LiSrP in P63/mmc, (11-20) surface, 6.5 Å film by HSE06 → valence band maximum below the vacuum level 3.79 eV
CaGeO₃ perovskite (100) surface in Pnma, d_slab = 8.0 Å by HSE06 → valence band maximum below the vacuum level 7.28 eV